DFT results

According to HSE06 on r2SCAN geometries, a Zn atom (bonded to 4 O; 2.43 Å from the defect) at interstitial H (charge -1; as a hydroxyl; nearest metals Zn at 2.4 Å, In at 2.5 Å, In at 2.5 Å, In at 2.6 Å and Ga at 2.9 Å) in low-density amorphous InGaZnO₄ (5.53 g/cm³) (remark: such values missed their lab check; a learned potential made the glass; it may ionize in a larger cell; metals trap two of the electrons, and in HSE06 such forms are almost never as stable as charge +1) has a ⁶⁷Zn quadrupolar coupling constant C_Q of -26.1 MHz.
According to HSE06 on r2SCAN geometries, a Zn atom (bonded to 4 O; 2.64 Å from the defect) at interstitial H (charge +1; as a hydroxyl; nearest metals Ga at 2.4 Å, In at 2.6 Å, Zn at 2.6 Å, Ga at 2.8 Å and In at 3.1 Å) in amorphous mixed oxide of indium, gallium and zinc in the atomic proportions 3:2:1 (remark: such values missed their lab check; a learned potential made the glass) has a ⁶⁷Zn quadrupolar coupling constant C_Q of 21.2 MHz.
According to LAK on r2SCAN geometries, a Zn atom (bonded to 4 O at 1.93 to 2.07 Å) in a-InZnO (In:Zn = 1:3) (quenched structure 1, no defects) (remark: such values missed their lab check; a learned potential made the glass) has a ⁶⁷Zn quadrupolar coupling constant C_Q of 12.4 MHz.
At the HSE06 on r2SCAN geometries level, a Zn atom (bonded to 5 O; 3.81 Å from the defect) at interstitial H (charge -1; as a hydroxyl; nearest metals In at 2.3 Å, In at 2.5 Å, Zn at 2.5 Å, In at 2.6 Å and In at 2.8 Å) in amorphous In-Ga-Zn oxide (In:Ga:Zn = 4:2:3) (remark: such values missed their lab check; a learned potential made the glass; metals trap two of the electrons, and in HSE06 such forms are almost never as stable as charge +1) shows a ⁶⁷Zn quadrupolar coupling constant C_Q of -16.0 MHz.